A Cu substitutional on Si (CuSi) in 4H-carborundum (4H polytype, charge -2, spin 1/2, on the hexagonal site of Si, about Cs symmetry, nucleus: Cu with 4 C at 2.01 to 2.05 Å, part of the defect and with the most spin) was studied in HSE06 (remark: transition-metal guests' couplings missed their lab check; much of the isotropic part may be the PAW potential's error; the orbital term is left out, and may be large), where its isotropic hyperfine coupling constant a_iso for ⁶³Cu equals -144 MHz.